Computed values

Li13Zn11N12 (space group Pmm2, #25) by r²SCAN → magnetic moment 0.00 μB per atom
Fe2PtSi (space group F-43m, #216) by r²SCAN → magnetic moment 1.40 μB per atom
BiB3S6 (space group Pa-3) by r²SCAN+rVV10 → magnetic moment 0.00 μB per atom
Na11Zr24N36 (space group Cm, #8) by r²SCAN → magnetic moment 0.00 μB per atom
NaInTe (space group Cmcm, #63) by r²SCAN → magnetic moment 0.00 μB per atom
GdSn22TaO48 (space group Cmm2, #35) by r²SCAN (remark: the magnetic order is undecided) → magnetic moment 0.10 μB per atom
W3Au2Si6 (space group Immm, #71) by r²SCAN → magnetic moment 0.00 μB per atom
Sc3Ni8Pt (space group R3m, #160) by r²SCAN (remark: the magnetic order is undecided) → magnetic moment 0.14 μB per atom
AgTeO3 (space group R-3) by r²SCAN → magnetic moment 0.00 μB per atom
CaY8Bi7Te24 (space group R3m, #160) by r²SCAN → magnetic moment 0.00 μB per atom
RbBaSrYTi4O12 (space group P2/c, #13) by HSE06 → magnetic moment 0.00 μB per atom
dicalcium aluminosilicate (Ca2Al2SiO7) (space group P21, #4) by r²SCAN → magnetic moment 0.00 μB per atom